Calculated properties

Q: What does HSE give for interstitial H near the interface of amorphous Al2O3 on β-Ga2O3(-201) (on the a-Al<sub>2</sub>O<sub>3</sub> side, 1.2 Å from interface 2, bonds: 1 O at charge +1, 1 Ga at charge -1) (remark: one site in one model; one charge is only metastable; this method missed its lab check)?
A: The (+1/0) CTL referenced to the VBM of β-Ga<sub>2</sub>O<sub>3</sub> is 5.87 eV, the transition level below conduction band of β-Ga2O3 (+1/0) is -1.68 eV, the +1/0 trap level above the valence band edge of amorphous Al<sub>2</sub>O<sub>3</sub> is 5.16 eV and the energy from the +1/0 transition level up to the amorphous Al<sub>2</sub>O<sub>3</sub> CBM is 0.28 eV.